Simulation summary

Q: What does r²SCAN+rVV10 give for GeK₂Se₃ (space group P1̄)?
A: The phonon thermal conductivity κph in the direction where it is highest, from the Boltzmann equation with r2SCAN at 300 K is 0.83 W m-1 K-1.